First-principles data

compound & symmetry & case & method & result \\
\hline
trigonal Mg₂NbN₃ & P3̄m1, no. 164 & - & r²SCAN & density 4.69 g/cm³; energy above competing phases 219 meV/atom; cohesive energy 5.06 eV/atom; states at Fermi level 0.32 per eV per atom \\
trigonal CuBi & P3, no. 143 & - & DFT-LDA & density 10.23 g/cm³; energy above competing phases 100 meV/atom; states at Fermi level 0.39 per eV per atom \\
rhombohedral ScNbOSe₃ & R3̄m, no. 166 & - & r2SCAN+rVV10 & density 5.72 g/cm³; energy above competing phases 212 meV/atom; cohesive energy 5.33 eV/atom; states at Fermi level 0.23 per eV per atom \\
rhombohedral AlTi₂N₃ & R3m, no. 160 & - & r²SCAN & density 4.61 g/cm³; energy above competing phases 131 meV/atom; cohesive energy 6.26 eV/atom; states at Fermi level 0.28 per eV per atom \\
monoclinic FeB₃ & C2/m, no. 12 & - & r²SCAN & density 4.73 g/cm³; energy above competing phases 136 meV/atom; cohesive energy 5.81 eV/atom; states at Fermi level 0.16 per eV per atom \\
La2PtGe2 & I41md & no spin & r²SCAN & density 8.30 g/cm³; cohesive energy 5.32 eV/atom; states at Fermi level 0.636 per eV per atom \\
cubic Fe₃Rh₄Sn & Im3̄m, no. 229 & - & r²SCAN & density 10.25 g/cm³; energy above competing phases 58 meV/atom; cohesive energy 5.13 eV/atom; states at Fermi level 0.70 per eV per atom \\
tetragonal Sr₂NiFeN₂ & P4₂/mnm, no. 136 & - & r²SCAN & density 5.13 g/cm³; cohesive energy 4.35 eV/atom; states at Fermi level 0.23 per eV per atom \\